Simulation summary

According to r²SCAN+rVV10, monoclinic Y6Te5S (space group C2/m) has a plasmonic FOM (−Re ε/Im ε) at 633 nm of 0.23, a solar absorptance at zero transmittance of 54 %, a visible transmittance T_vis at a film thickness of 10 nm of 59 %, a hyperbolic bandwidth of 0.00 eV and a mean interband ε″ (800–2500 nm) of 31.